Computed values

- V_O near the SiO2/polar-face 4H-SiC interface (model 3), 0.6 Å into the amorphous SiO2 from interface 2, the C face, (000-1), of 4H-SiC against SiO2, at a site bonded to 1 C + 1 Si: DFT-r2SCAN (remark: one site in one model; one charge is only metastable; not converged with the cell's size; the same calculation in HSE06 missed its lab check) (+1/0) charge transition level above the VBM of 4H-SiC -1.95 eV